LDA run on CoHfGe(001) surface in Pnma, #62, 10.7 Å film finished: density of states within about 0.2 eV of the Fermi level = 0.920 states/eV per atom
BEEF-vdW run on Sn3VSSe7 in Cm, #8, 2D sheet, 1 layer finished: density of states within about 0.2 eV of the Fermi level = 0.263 states/eV per atom, spin polarisation near the Fermi level = 45.94 %, largest spin moment on one atom = 0.986 μB
MS0 run on Sr2Sb2Te in I4/mmm, (101) surface, 16.6 Å film (remark: doubtful) finished: density of states within about 0.2 eV of the Fermi level = 0.097 states/eV per atom
LDA run on 1T-PtSe2 in P-3m1, #164, 2D sheet, 4 layers finished: density of states within about 0.2 eV of the Fermi level = 0.264 states/eV per atom